{"formula": "orthorhombic VB(111)/fcc Cu(100) junction, coincidence cell 2", "xc": "r²SCAN+rVV10", "work of separation [J m⁻²]": 3.78, "shortest interfacial contact distance [Å]": 1.99, "ΔΦ (VB relative to Cu) [eV]": 0.0452}
{"formula": "Ti3GeO8", "sg": "C222, #21", "xc": "HSE06", "calculated Eg [eV]": 3.96}